When a (101) slab of BiSc3S6 (space group No. 11) is calculated with r2SCAN+rVV10, the surface energy γ is 0.62 J m-2.

When a (011) slab of Pt4AlGe3 (space group No. 6) is calculated with r²SCAN, the surface energy γ is 1.24 J m-2.

We ran r²SCAN on a (311) slab of ZrNi4In (space group No. 216) and found that its surface energy γ is 2.00 J m-2.

We ran r²SCAN on the (010) surface of Li7Mo12S16 (space group P1) and found that its surface energy γ is 0.51 J m-2.